{"compound": "CdTlFCl2", "space_group": "P2_1/m", "method": "rVV10", "formation energy from the elements [eV/atom]": -1.5}
{"compound": "Y2LaO4I", "space_group": "P4/mmm", "method": "r2SCAN+D3(BJ)-ATM", "formation energy from the elements [eV/atom]": -3.5}
{"compound": "B2 VRu", "space_group": "Pm-3m", "method": "RPA@PBEsol", "remark": "doubtful: it includes the strain energy of another functional's geometry", "formation energy from the elements [eV/atom]": -0.3}
{"compound": "Ru2AlB2", "space_group": "P4/mbm", "method": "r2SCAN+SOC", "formation energy from the elements [eV/atom]": -0.4}